Simulation summary

Formula; Symmetry; System; measured; Functional; Remark; Result
Fe₃Ni₂; C2/m; -2.25% [001] uniaxial strain, lateral dimensions fixed; -; SevenNet-0 (machine-learned potential); -; "E_strained − E_unstrained 4.530 meV/atom; uniaxial stress (tension positive) -5.813 GPa"
AlNi; R3̄m; with the lattice vectors of AlCu; unstrained AlNi (CsCl structure, Pm-3m): band gap = 0 eV (metallic, no gap); DFT (PBE); -; computed electronic band gap 0.0 eV
MoS2; -; sheet, +3% uniaxial strain along a shortest lattice vector; -; DFT (PBEsol); without LO-TO splitting; maximum zone-center phonon frequency (no LO-TO splitting) 469 cm-1
Sn₂GeSiO₈; C2; (100) in-plane biaxial strain of -0.75%; -; SevenNet-0 (machine-learned potential); -; "E_strained − E_unstrained 0.164 meV/atom; average in-plane stress (tensile positive) -0.203 GPa"
Co2AgAl; P-6m2; -; -; DFT (PBE); -; "length of lattice vector a 2.713 Å; cell length c 8.383 Å; theoretical density 7.854 g cm⁻³; average distance from each atom to its closest neighbor 2.528 Å"
HfSnSi₂O₈; Pm; -; -; DFT (PBEsol); -; "length of lattice vector a 4.447 Å; b-axis length 2.965 Å; cell length c 9.114 Å; theoretical density 6.650 g cm⁻³; average distance from each atom to its closest neighbor 1.862 Å; conventional unit cell angle β 90.00 deg"
Sn₂ZrTiO₆; Pmm2; with the lattice vectors of Pb₂ZrTiO₆; -; DFT (PBEsol); -; "lowest zone-center optical phonon frequency (negative if imaginary) -80.37 cm-1; average high-frequency dielectric constant 6.841; isotropically averaged refractive index n(λ → ∞) 2.615"
TiW; P3m1; -; -; r2SCAN meta-GGA; -; density of states within about 0.2 eV of the Fermi energy 1.233 states/eV per atom